First-principles data

According to PBEsol on HSE06 geometries, a nearest-neighbor Mn(Ga)–v(Ga) pair in GaN (charge -2, spin 3/2, about Cs symmetry, nucleus: Ga with 4 N at 1.94 to 1.95 Å, 3.2 Å from the atom with the most spin, mean of 2 alike, the lower in isotropic coupling's size of 2 such) (remark: may be spin-contaminated) has a ⁶⁹Ga quadrupolar coupling constant C_Q of -1.40 MHz and a spin density integrated over the atom's Voronoi cell of 0.009 electrons. According to r2SCAN on HSE06 geometries, a nearest-neighbor Be(Ga)–Be(Ga) pair in monoclinic Ga2O3 (charge -1, spin 1/2, on the Ga site with 4 O at a mean 1.84 Å and the Ga site with 4 O at a mean 1.84 Å, about Cs symmetry, nucleus: Ga with 6 O at 1.92 to 2.21 Å, 4.41 Å from the atom with the most spin, mean of 2 alike) has a ⁶⁹Ga quadrupolar coupling constant C_Q of 11.6 MHz and a spin density integrated over the atom's Voronoi cell of 0.000 electrons.